DFT results

formula  symmetry  system  theory  remark  result
amorphous 1:1:4 indium-gallium-zinc oxide  -  Zn atom (neighbours O at 1.91, 1.91, 1.93 and 2.13 Å; nearest metal Zn at 2.71 Å), undefected host, quenched structure no. 4  LAK ΔSCF on r2SCAN geometries  not checked against measurements; a learned potential made the glass  XPS chemical shift ΔE_b of the Zn 2p level relative to its mean in the defect-free film -0.01 eV
amorphous indium-zinc oxide (5:1 In:Zn)  -  Zn atom (neighbours O at 2.01, 2.09 and 2.13 Å; H at 1.76 and 1.85 Å; nearest metal Zn at 2.88 Å; 1.74 Å from the defect) at an O vacancy holding two H (charge 0; as two H on metals; the missing O was bonded to 4 In and 1 Zn; nearest metals Zn at 1.7 Å, In at 2.4 Å, In at 2.6 Å, In at 2.7 Å and In at 2.7 Å)  LAK ΔSCF on r2SCAN geometries  not checked against measurements; a learned potential made the glass  XPS chemical shift ΔE_b of the Zn 2p level relative to its mean in the defect-free film 0.34 eV
amorphous InGaZnO4 (a-InGaZnO4)  -  Zn atom (with a share of the trapped electrons; neighbours O at 2.00, 2.11 and 2.12 Å; nearest metal Zn at 2.53 Å; 1.54 Å from the defect) at an O vacancy holding one H (charge -1; as H on metal; the missing O was bonded to 3 In and 1 Zn; nearest metals Zn at 1.5 Å, Zn at 1.7 Å, Zn at 1.8 Å, Zn at 2.4 Å and Zn at 3.2 Å)  HSE06 ΔSCF on r2SCAN geometries  not checked against measurements; a learned potential made the glass; metals trap two of the electrons, and in HSE06 such forms are almost never as stable as charge +1; includes a lasting rearrangement of the glass; without the cell's charged background, about 0.2 eV higher per unit of positive charge  XPS chemical shift ΔE_b of the Zn 2p level relative to its mean in the defect-free film 0.26 eV
amorphous 2:2:1 indium-gallium-zinc oxide  -  Zn atom (neighbours O at 1.97, 2.00, 2.02 and 2.04 Å; nearest metal Ga at 3.03 Å), undefected host, quenched structure no. 5  HSE06 ΔSCF on r2SCAN geometries  not checked against measurements; a learned potential made the glass  XPS chemical shift ΔE_b of the Zn 2p level relative to its mean in the defect-free film 0.13 eV
amorphous 3:1:2 indium-gallium-zinc oxide  -  Zn atom (neighbours O at 1.87, 1.97 and 1.99 Å; H at 1.91 Å; nearest metal In at 3.02 Å; 1.91 Å from the defect) at an O vacancy holding one H (charge +1; as H on metal; the missing O was bonded to 3 In and 1 Zn; nearest metals Zn at 2.0 Å, In at 2.2 Å, In at 2.5 Å, In at 2.5 Å and In at 3.6 Å)  r2SCAN ΔSCF  not checked against measurements; a learned potential made the glass; without the cell's charged background, about 0.2 eV higher per unit of positive charge  XPS chemical shift ΔE_b of the Zn 2p level relative to its mean in the defect-free film 0.49 eV
amorphous In-Zn oxide (In:Zn = 1:3)  -  Zn atom (neighbours O at 1.95, 1.97 and 2.03 Å; H at 1.64 Å; nearest metal Zn at 2.82 Å; 1.64 Å from the defect) at an O vacancy holding one H (charge -1; as H on metal; the missing O was bonded to 2 In and 2 Zn; nearest metals Zn at 1.8 Å, In at 2.0 Å, In at 2.3 Å, Zn at 2.4 Å and Zn at 3.3 Å)  r2SCAN ΔSCF  not checked against measurements; a learned potential made the glass; it may ionize in a larger cell; metals trap two of the electrons, and in HSE06 such forms are almost never as stable as charge +1; without the cell's charged background, about 0.2 eV higher per unit of positive charge  XPS chemical shift ΔE_b of the Zn 2p level relative to its mean in the defect-free film 0.36 eV
amorphous 1:1:2 indium-gallium-zinc oxide  -  Zn atom (neighbours O at 1.88, 1.88 and 2.01 Å; nearest metal Zn at 2.91 Å; 1.94 Å from the defect) at an O vacancy (charge +2; the missing O was bonded to 1 Ga and 2 Zn; nearest metals Zn at 1.9 Å, Zn at 2.1 Å, Ga at 2.6 Å, Ga at 3.1 Å and Zn at 3.2 Å)  HSE06 ΔSCF on r2SCAN geometries  not checked against measurements; a learned potential made the glass; without the cell's charged background, about 0.2 eV higher per unit of positive charge  XPS chemical shift ΔE_b of the Zn 2p level relative to its mean in the defect-free film 0.64 eV
amorphous 1:3:2 indium-gallium-zinc oxide  -  Zn atom (neighbours O at 1.92, 1.95, 1.98 and 2.01 Å; nearest metal Ga at 3.01 Å; 3.26 Å from the defect) at an O vacancy (charge +2; the missing O was bonded to 1 In, 1 Ga and 1 Zn; nearest metals Zn at 2.4 Å, In at 2.5 Å, Ga at 2.8 Å, Zn at 3.1 Å and Zn at 3.3 Å)  r2SCAN ΔSCF  not checked against measurements; a learned potential made the glass; without the cell's charged background, about 0.2 eV higher per unit of positive charge  XPS chemical shift ΔE_b of the Zn 2p level relative to its mean in the defect-free film -0.55 eV
amorphous 2:1:3 indium-gallium-zinc oxide  -  Zn atom (neighbours O at 1.98, 2.01, 2.03 and 2.03 Å; nearest metal Zn at 2.90 Å; 1.84 Å from the defect) at an O vacancy (charge +2; the missing O was bonded to 1 In, 1 Ga and 2 Zn; nearest metals Zn at 1.8 Å, In at 2.1 Å, Zn at 2.5 Å, Ga at 2.7 Å and Zn at 3.1 Å)  LAK ΔSCF on r2SCAN geometries  not checked against measurements; a learned potential made the glass; includes a lasting rearrangement of the glass; without the cell's charged background, about 0.2 eV higher per unit of positive charge  XPS chemical shift ΔE_b of the Zn 2p level relative to its mean in the defect-free film 0.92 eV
rutile SnO2  P42/mnm  Zn on Sn's site next to interstitial H, charge -1, atom: Zn with 6 O at 1.97 to 2.35 Å, part of the defect  PBEsol ΔSCF on r2SCAN geometries  such values missed their lab check, which had only other elements  Zn 2p XPS chemical shift vs. Zn on the Sn site (q = -2) 0.68 eV
amorphous gallium-zinc oxide (1:2 Ga:Zn)  -  Zn atom (with a share of the trapped electrons; neighbours O at 1.98, 2.04 and 2.04 Å; nearest metal Zn at 2.49 Å; 1.51 Å from the defect) at an O vacancy (charge 0; the missing O was bonded to 4 Zn; nearest metals Zn at 1.5 Å, Zn at 1.5 Å, Zn at 1.8 Å, Ga at 2.9 Å and Zn at 3.0 Å)  HSE06 ΔSCF on r2SCAN geometries  not checked against measurements; a learned potential made the glass  XPS chemical shift ΔE_b of the Zn 2p level relative to its mean in the defect-free film -0.29 eV
amorphous 5:1:6 indium-gallium-zinc oxide  -  Zn atom (neighbours O at 1.92, 1.94, 1.97 and 2.03 Å; nearest metal Zn at 2.89 Å; 2.39 Å from the defect) at interstitial H (charge +1; as a hydroxyl; nearest metals Zn at 2.4 Å, Zn at 2.6 Å, In at 2.7 Å, In at 2.9 Å and Zn at 3.0 Å)  r2SCAN ΔSCF  not checked against measurements; a learned potential made the glass; without the cell's charged background, about 0.2 eV higher per unit of positive charge  XPS chemical shift ΔE_b of the Zn 2p level relative to its mean in the defect-free film 0.10 eV
amorphous In-Ga-Zn oxide (In:Ga:Zn = 1:3:6)  -  Zn atom (with a share of the trapped electrons; neighbours O at 1.98, 2.04 and 2.08 Å; nearest metal Zn at 2.71 Å; 1.64 Å from the defect) at an O vacancy (charge 0; the missing O was bonded to 1 In and 2 Zn; nearest metals Zn at 1.6 Å, Zn at 1.7 Å, In at 1.9 Å, Zn at 3.0 Å and Zn at 3.0 Å)  HSE06 ΔSCF on r2SCAN geometries  not checked against measurements; a learned potential made the glass  XPS chemical shift ΔE_b of the Zn 2p level relative to its mean in the defect-free film 0.30 eV
amorphous HfO2 on an amorphous InGaZnO4 substrate  -  Zn atom (bonded to 4 O at 1.89 to 2.14 Å; 2.4 Å from the defect's centre; 6.8 Å into the amorphous InGaZnO4 from the interface) at an O vacancy (charge +2; 6.5 Å into the amorphous InGaZnO4 from the interface) in a stack  r2SCAN ΔSCF on HSE06 geometries  atoms' shifts narrowly missed their lab check; one small model of the interface  core-level shift (CLS) of Zn 2p from its mean binding energy inside the pristine (defect-free) amorphous InGaZnO4 0.96 eV
amorphous 1:4:1 indium-gallium-zinc oxide  -  Zn atom (neighbours O at 1.91, 1.99 and 2.03 Å; H at 1.72 Å; nearest metal Ga at 3.12 Å; 1.72 Å from the defect) at an O vacancy holding one H (charge +1; as H on metal; the missing O was bonded to 1 In and 2 Ga; nearest metals Zn at 2.0 Å, In at 2.3 Å, Ga at 2.7 Å, Ga at 3.1 Å and Ga at 3.4 Å)  r2SCAN ΔSCF  not checked against measurements; a learned potential made the glass; includes a lasting rearrangement of the glass; without the cell's charged background, about 0.2 eV higher per unit of positive charge  XPS chemical shift ΔE_b of the Zn 2p level relative to its mean in the defect-free film 0.17 eV
amorphous indium-zinc oxide (2:1 In:Zn)  -  Zn atom (neighbours O at 1.93, 1.94 and 2.02 Å; H at 1.56 Å; nearest metal Zn at 2.75 Å; 1.56 Å from the defect) at an O vacancy holding one H (charge -1; as H on metal; the missing O was bonded to 3 In and 1 Zn; nearest metals In at 1.8 Å, In at 2.0 Å, Zn at 2.1 Å, In at 3.2 Å and In at 3.4 Å)  HSE06 ΔSCF on r2SCAN geometries  not checked against measurements; a learned potential made the glass; it may ionize in a larger cell; metals trap two of the electrons, and in HSE06 such forms are almost never as stable as charge +1; includes a lasting rearrangement of the glass; without the cell's charged background, about 0.2 eV higher per unit of positive charge  XPS chemical shift ΔE_b of the Zn 2p level relative to its mean in the defect-free film 0.29 eV
amorphous 3:2:1 indium-gallium-zinc oxide  -  Zn atom (neighbours O at 1.88, 1.95, 2.01 and 2.28 Å; nearest metal Ga at 2.87 Å; 2.53 Å from the defect) at an O vacancy (charge +2; the missing O was bonded to 2 In, 1 Ga and 1 Zn; nearest metals Zn at 2.5 Å, In at 2.8 Å, Ga at 2.8 Å, In at 3.3 Å and In at 3.5 Å)  r2SCAN ΔSCF  not checked against measurements; a learned potential made the glass; includes a lasting rearrangement of the glass; without the cell's charged background, about 0.2 eV higher per unit of positive charge  XPS chemical shift ΔE_b of the Zn 2p level relative to its mean in the defect-free film 0.82 eV
amorphous In-Zn oxide (In:Zn = 1:1)  -  Zn atom (neighbours O at 1.96, 1.97, 1.97 and 1.98 Å; nearest metal In at 2.94 Å; 2.2 Å from the defect) at an O vacancy (charge +2; the missing O was bonded to 2 In and 1 Zn; nearest metals In at 2.1 Å, Zn at 2.2 Å, In at 2.3 Å, Zn at 2.9 Å and In at 2.9 Å)  r2SCAN ΔSCF  not checked against measurements; a learned potential made the glass; without the cell's charged background, about 0.2 eV higher per unit of positive charge  XPS chemical shift ΔE_b of the Zn 2p level relative to its mean in the defect-free film 0.21 eV
amorphous 3:1:1 indium-gallium-zinc oxide  -  Zn atom (neighbours O at 1.96, 2.03, 2.03 and 2.04 Å; nearest metal Zn at 3.12 Å), undefected host, quenched structure no. 4  LAK ΔSCF on r2SCAN geometries  not checked against measurements; a learned potential made the glass  XPS chemical shift ΔE_b of the Zn 2p level relative to its mean in the defect-free film 0.09 eV
amorphous gallium-zinc oxide (1:5 Ga:Zn)  -  Zn atom (neighbours O at 1.93, 1.93 and 2.01 Å; H at 1.78 Å; nearest metal Zn at 2.71 Å; 1.78 Å from the defect) at an O vacancy holding one H (charge +1; as H on metal; the missing O was bonded to 4 Zn; nearest metals Zn at 1.8 Å, Zn at 1.9 Å, Zn at 1.9 Å, Zn at 2.7 Å and Ga at 3.8 Å)  HSE06 ΔSCF on r2SCAN geometries  not checked against measurements; a learned potential made the glass; without the cell's charged background, about 0.2 eV higher per unit of positive charge  XPS chemical shift ΔE_b of the Zn 2p level relative to its mean in the defect-free film 0.52 eV
amorphous gallium-zinc oxide (1:1 Ga:Zn)  -  Zn atom (with a share of the trapped electrons; neighbours O at 1.94, 2.08 and 2.14 Å; nearest metal Zn at 2.49 Å; 3.65 Å from the defect) at interstitial H (charge -1; as a hydroxyl; nearest metals Zn at 2.5 Å, Ga at 2.6 Å, Zn at 2.6 Å, Zn at 2.6 Å and Zn at 2.6 Å)  LAK ΔSCF on r2SCAN geometries  not checked against measurements; a learned potential made the glass; it may ionize in a larger cell; metals trap two of the electrons, and in HSE06 such forms are almost never as stable as charge +1; includes a lasting rearrangement of the glass; without the cell's charged background, about 0.2 eV higher per unit of positive charge  XPS chemical shift ΔE_b of the Zn 2p level relative to its mean in the defect-free film -0.80 eV
amorphous 4:1:1 indium-gallium-zinc oxide  -  Zn atom (neighbours O at 1.89, 1.94, 1.97 and 2.03 Å; nearest metal Zn at 2.88 Å), undefected host, quenched structure no. 2  HSE06 ΔSCF on r2SCAN geometries  not checked against measurements; a learned potential made the glass  XPS chemical shift ΔE_b of the Zn 2p level relative to its mean in the defect-free film -0.36 eV
amorphous In-Zn oxide (In:Zn = 1:5)  -  Zn atom (with a share of the trapped electrons; neighbours O at 1.92, 1.94 and 1.98 Å; nearest metal Zn at 2.69 Å; 2.18 Å from the defect) at an O vacancy (charge 0; the missing O was bonded to 3 In and 2 Zn; nearest metals In at 1.5 Å, Zn at 2.2 Å, Zn at 2.3 Å, In at 2.6 Å and In at 2.6 Å)  LAK ΔSCF on r2SCAN geometries  not checked against measurements; a learned potential made the glass  XPS chemical shift ΔE_b of the Zn 2p level relative to its mean in the defect-free film -0.41 eV
amorphous 1:2:1 indium-gallium-zinc oxide  -  Zn atom (neighbours O at 1.86, 1.96, 2.05, 2.21 and 2.31 Å; nearest metal Ga at 2.84 Å), undefected host, quenched structure no. 1  HSE06 ΔSCF on r2SCAN geometries  not checked against measurements; a learned potential made the glass  XPS chemical shift ΔE_b of the Zn 2p level relative to its mean in the defect-free film -0.18 eV
wurtzite ZnO  P63mc  S on O's site next to interstitial Zn, charge +2, atom: Zn with 5 O at 2.01 to 2.51 Å, 1 S at 2.40 Å and 6 Zn at 2.46 to 2.69 Å, part of the defect  PBEsol ΔSCF on r2SCAN geometries  such values missed their lab check, which had only other elements  ΔBE(Zn 2p) vs. defect-free bulk 2.04 eV
amorphous 2:1:1 indium-gallium-zinc oxide  -  Zn atom (neighbours O at 1.92, 1.93 and 1.96 Å; H at 1.64 Å; nearest metal Ga at 2.99 Å; 1.64 Å from the defect) at interstitial H (charge -1; as H on metal; nearest metals Zn at 1.6 Å, In at 1.8 Å, In at 3.2 Å, In at 3.4 Å and Ga at 3.5 Å)  r2SCAN ΔSCF  not checked against measurements; a learned potential made the glass; usually not the lowest form at this charge; includes a lasting rearrangement of the glass; without the cell's charged background, about 0.2 eV higher per unit of positive charge  XPS chemical shift ΔE_b of the Zn 2p level relative to its mean in the defect-free film -0.29 eV
amorphous 4:2:3 indium-gallium-zinc oxide  -  Zn atom (with a share of the trapped electrons; neighbours O at 1.95, 1.98 and 2.13 Å; nearest metal In at 2.72 Å; 1.77 Å from the defect) at an O vacancy (charge 0; the missing O was bonded to 3 In and 1 Zn; nearest metals Zn at 1.8 Å, In at 2.1 Å, In at 2.6 Å, In at 2.7 Å and Ga at 3.1 Å)  LAK ΔSCF on r2SCAN geometries  not checked against measurements; a learned potential made the glass  XPS chemical shift ΔE_b of the Zn 2p level relative to its mean in the defect-free film -0.21 eV
amorphous HfO2 on an amorphous In3GaZn2O8 substrate  -  Zn atom (bonded to 3 O at 1.84 to 2.07 Å and 1 N at 1.92 Å; bonded to the added N; 1.9 Å into the amorphous In3GaZn2O8 from the interface) at N on O's site with added H (charge +3; spin moment 1 μB; 1.8 Å into the amorphous In3GaZn2O8 from the interface) in a stack  PBEsol ΔSCF on HSE06 geometries  atoms' shifts narrowly missed their lab check; one small model of the interface; the mean of any spin-split line; includes a wider rearrangement of the stack; atoms move off their sites; a lower structure may be missing  Zn 2p core-level shift relative to the same atom in the defect-free structure 0.40 eV
amorphous 2:1:2 indium-gallium-zinc oxide  -  Zn atom (neighbours O at 1.99, 2.03, 2.06, 2.12 and 2.18 Å; nearest metal Ga at 2.90 Å), undefected host, quenched structure no. 1  HSE06 ΔSCF on r2SCAN geometries  not checked against measurements; a learned potential made the glass  XPS chemical shift ΔE_b of the Zn 2p level relative to its mean in the defect-free film -0.22 eV